First-principles data

- AlHf2O6Rb in #123: SevenNet-l3i5+D3(BJ) (machine-learned potential) K0 152 GPa
- (1 1 0)-oriented AgCuPtZn surface in #25, 8.9 Å thick film: DFT (r2SCAN) (remark: doubtful: the k-mesh, or the interpolation on it, may be too coarse) work function 4.84 eV
- B2PN in P-4m2, S substituting for P, 12.5% S: hybrid DFT (HSE06) (remark: doubtful) net μ_spin per cell 0.000 Bohr magnetons, maximum local spin moment 0.000 Bohr magnetons
- (0 1 0)-oriented GeN4Si2 surface in #11, 5.9 Å thick film: PBE0@PBE theoretical band gap Eg 3.63 eV
- AsGa3N2 in #36, neutral F interstitial defect (F_{i}), 36-atom supercell, referenced to the pure elements: DFT (r2SCAN) formation energy E_f -0.98 eV
- (0 0 1)-oriented rock-salt CZr surface, 4.7 Å thick film: DFT (PBE) (remark: doubtful) D(E) averaged from about 0.2 eV below to about 0.2 eV above EF 0.108 states/eV per atom
- Pd2InSb, (100) film, about 8 Å thick (on the ordered crystal's own axes), with Sn for the outermost In: DFT (PBE) nearest-neighbor distance averaged over all atoms 2.717 angstrom, geometric thickness (center to center of the outermost atoms) 5.447 angstrom, minimum distance d_min from a substitution site to any atom in the rest of the slab 2.753 angstrom
- (1 1 0)-oriented Fe5Ni4Pt surface in #47, 8.4 Å thick film: EAM (force field) surface formation energy 1.77 J/m²
- antifluorite Br6K2Pt, Br-site Se (SeBr), 1 of 24 replaced: DFT (PBE) (remark: doubtful: it includes the strain energy of another functional's geometry) energy of substitution 1.82 eV
- (1 0 0)-oriented Ge2Si2TiZr surface in #5, 8.7 Å thick film: DFT (PBEsol) work function 4.07 eV
- (0 0 1)-oriented HfSi6Ta2 surface in #21, 19.9 Å thick film: DFT (r2SCAN) nearest-neighbor distance averaged over all atoms 2.583 angstrom, slab thickness d between the centres of the outermost atoms 17.86 angstrom, minimum nearest-neighbour distance 2.548 angstrom
- (0 1 0)-oriented BaPb surface in #63, 12.9 Å thick film: DFT (PBE) nearest-neighbor distance averaged over all atoms 3.439 angstrom, slab thickness d between the centres of the outermost atoms 9.675 angstrom, minimum nearest-neighbour distance 3.181 angstrom
- ClY, sheet: DFT (PBE) work function 4.79 eV
- Ge2SiSn in #157: PET-OMat-S (machine-learned potential) formation energy per atom 0.09 eV atom⁻¹
- SiSn in #51: DFT (PBE) lattice parameter a 4.218 angstrom, unit-cell parameter b 4.297 angstrom, lattice constant c 6.113 angstrom
- ZrGeSi4N8 in Pm: DFT (PBE) static εr 10.5